Calculated properties

free-standing (001) slab of polar orthorhombic (Pca21) ZrO2 with 6 cation layers, polar axis c, 1×2 cell, with 2 × (OH⁻ added on the positive face and H⁺ added on the negative face), doped with 2 Lu for Zr and 1 O vacancy per 53 Å² cell, dopants in the middle layers | one-shot HSE06 on r²SCAN+rVV10 orbitals and geometries (remark: not checked against measurements; the doped film is only metastable; includes a rearrangement of a face) | Lu substitution energy, bixbyite-structure Lu2O3 consumed and monoclinic ZrO2 produced: -0.109 eV per Lu